Simulation summary

NHNH* → 2 NH* on Hf/N-terminated HfN(100)
functional: harmonic transition-state theory on rev-vdW-DF2
remark: this method missed its lab check on barriers; the program warned about an electronic state
log10 of the forward rate constant in s⁻¹ (200 °C): 2.0
log10 of the forward rate constant in s⁻¹ (300 °C): 3.9
log10 of the forward rate constant in s⁻¹ (400 °C): 5.3
log10 of the backward rate constant in s⁻¹ (300 °C, per site at unit coverages): -1.3
log10 of the reaction probability per collision from the gas (300 °C): 0.0

Si(111), with one H on each top Si atom, then modified (added HF: 5.2 per nm²), recoil ejection of SiF3 from the surface, kick along the outward normal to the group SiF3 as a whole, which has 1 Si-Si bond to the surface and whose Si lies 1.13 Å below the highest atom, 1.15 nm² cell at 0 K, one trajectory after a recoil of 6.271 eV
functional: r²SCAN molecular dynamics
largest displacement in the slab (as the SiF3(SiH2) comes clear): 1.08 Å

α-cristobalite SiO2(101) surface with a single-silanol density of 4.9 nm⁻², reaction O-SiMe2(NMe2)* + O3 → O-SiMe2(NMeCH2-OOOH)* (oxidant's insertion; following O-H* + SiMe2(NMe2)2 → O-SiMe2(NMe2)* + HNMe2; the grafted Si is bonded to one O of the surface), surface supercell of 1.63 nm²
functional: HSE06-D3(BJ)//r²SCAN+rVV10
remark: not checked against measurements
reaction energy (from the separated reactants to the product): -2.12 eV
reaction energy (from the separated reactants to the product, at the best site found): -2.52 eV

SiH2Cl2 + HCOOH → SiHCl2OCHO + H2 (gas-phase protonolysis)
functional: ωB97X-D3(BJ)
Si-H distance (reacting bond in the first reactant): 1.47 Å
Si-H Mayer bond order (reacting bond in the first reactant): 0.94
Hirshfeld charge on the Si in the first reactant: 0.35 e
H-O distance (reacting bond in the second reactant): 0.97 Å
H-O Mayer bond order (reacting bond in the second reactant): 0.95

gas-phase dissociation PhEt → CH2Ph + CH3, parent molecule: ethylbenzene
functional: PBE0-D3(BJ)//ωB97X-D3(BJ)
remark: not checked against measurements
bond dissociation energy at 0 K: 3.19 eV

m-HfO2, As(Hf), net magnetization 1 μB (q = 0), 0 μB (q = -1)
functional: DD-r²SCAN
remark: one charge is never the lowest (negative U); such barriers missed their lab check, and real ones can be far lower
classical capture barrier from the configuration-coordinate curves (electron capture at charge 0): 1.50 eV
Marcus capture barrier (electron capture at charge 0): 2.04 eV

an isolated pair of neutral Br and La atoms, lowest electronic state found, spin-unrestricted
functional: scalar-relativistic r²SCAN
net number of unpaired spins (0.3 Å apart): 0.00
net number of unpaired spins (0.35 Å apart): 2
net number of unpaired spins (0.4 Å apart): 2
net number of unpaired spins (0.45 Å apart): 2
net number of unpaired spins (0.5 Å apart): 0.00
net number of unpaired spins (0.6 Å apart): 6

InGaZnO4 (amorphous, low density, 5.53 g/cm³), Zn atom (bonded to 5 O at 1.91 to 2.41 Å), quenched, defect-free, sample ID 1
functional: DFT (r2SCAN)
remark: such values missed their lab check; a learned potential made the glass
quadrupole coupling C_Q of ⁶⁷Zn: -18.8 MHz
field-gradient asymmetry η: 0.63

gaseous [MoI4]2
functional: ωB97M-V//PBE0-D3(BJ)
remark: a ground state's spin is unsure
ground-state spin multiplicity: 5

amorphous Al2O3 with 7.2 OH/nm², reaction [C4H11O3Si]* + Mo(CO)6 → [C4H11O3Si]Mo(CO)5* + CO at a full inhibitor layer of butyltrihydroxysilane (bound by Si(nBu)(OH)3 + OH* → SiC4H11O3* + H2O; 3.6 per nm²), less one molecule per cell,, supercell area of 1.11 nm²
functional: r²SCAN+rVV10
remark: not checked against measurements; one patch of a glass that a learned potential made; the reference layer relaxed to a lower form; the slab has a lower form
transition-state energy (relative to the separated reactants): 0.68 eV
activation barrier (from the adsorbed state): 1.40 eV
reaction energy (from the separated reactants to the adsorbed products): 0.16 eV
reaction energy (from the separated reactants to the separated products): 0.34 eV

Ni-doped Σ5 (310)[001] symmetric tilt grain boundary in bcc Mo, substitutional (Mo replaced), solute loading 1.27 atoms per nm²
functional: DFT (r2SCAN)
shortest Ni-Mo distance: 2.50 Å
Bader charge of the Ni solute: -0.59 e
expansion normal to the boundary, relative to the clean one: -0.05 Å

gas-phase dissociation YH(OEt)2⁺ → YH(OEt) + OEt⁺ (rearranged)
functional: ωB97M-V//ωB97X-D3(BJ)
remark: not checked against measurements
dissociation energy at 0 K: 2.91 eV